Sc3YN2 (space group P63/mmc), at 6 GPa by GGA-PBEsol → average volume per atom 15.5 Å³/atom
AuAgCl6 (space group P312) by GGA-PBEsol → average volume per atom 22.7 Å³/atom